Computed values

gas-phase reaction Hf(N(CH3)2)3Cp + cyclo[CH2SiH2CH2SiH2] → Hf(CH2SiH2CH2SiH2N(CH3)2)(N(CH3)2)2Cp, second reactant: a molecular model of a carbosilane ring of two Si; surface modeled: a low-k organosilicate | transition-state theory with Eckart tunneling on r²SCAN-D4//ωB97X-D3(BJ) (remark: not checked against measurements; another of the model's groups binds in the highest saddle, which may lie too low) | log10 of the rate constant in cm³ molecule⁻¹ s⁻¹ (100 °C, high-pressure limit) -26.5 | log10 of the rate constant in cm³ molecule⁻¹ s⁻¹ (200 °C, high-pressure limit) -24.7 | log10 of the rate constant in cm³ molecule⁻¹ s⁻¹ (300 °C, high-pressure limit) -23.4 | log10 of the rate constant in cm³ molecule⁻¹ s⁻¹ (400 °C, high-pressure limit) -22.5